Calculated properties

r²SCAN+rVV10 predicts that an O atom (bonded to C, and to Ti of the surface) of intact adsorbed EtCOOH on hydroxyl-covered anatase TiO2(001) with a terminal OH density of 4.7 × 10¹⁴ cm⁻² (coverage 0.78 × 10¹⁴ cm⁻²) (remark: the real surface's full reconstruction is left out) has an internuclear distance of the oxygen-carbon bond of 1.26 Å, an adsorbate–substrate bond distance d(O–Ti) of 2.01 Å and a perpendicular height above the outermost heavy atom of the adsorbate-free substrate of 0.4 Å. PBEsol at r²SCAN's lattice gives the Al-O pair (Al_C–O_C) in diamond (carbon) (C1-symmetric defect with net charge -2) an O–C bond length at the defect of 1.294 Å. r²SCAN+rVV10 predicts that an O atom (in C2H5O; bonded to C, and to 2 Hf of the surface) of reacted Si(OEt)4 (split into C6H15O3Si (on Hf and O) and C2H5O (on Hf)) on bare m-HfO2(001) surface (coverage 0.95 × 10¹⁴ cm⁻²) (remark: the surface is metastable, as it has a lower form; other products may be lower) has an internuclear distance of the oxygen-carbon bond of 1.42 Å, a shortest adsorbate–surface O–Hf distance of 2.03 Å, an O-Hf bond length to surface (max) of 2.35 Å and a perpendicular height above the outermost heavy atom of the adsorbate-free substrate of 0.4 Å. r²SCAN+rVV10 predicts that an O atom (bonded to C and Hf, and to Ru of the surface) of intact adsorbed Hf(MeCp)2Me(OMe) on Ru(0001) surface with a 1/4 ML p(2×2) oxygen adlayer in hcp hollow sites (coverage 0.57 × 10¹⁴ cm⁻²) (remark: at best metastable, as a reacted form is lower) has an internuclear distance of the oxygen-carbon bond of 1.41 Å, an internuclear distance of the oxygen-hafnium bond of 2.24 Å, an adsorbate–substrate bond distance d(O–Ru) of 2.21 Å and a perpendicular height above the outermost heavy atom of the adsorbate-free substrate of 1.3 Å.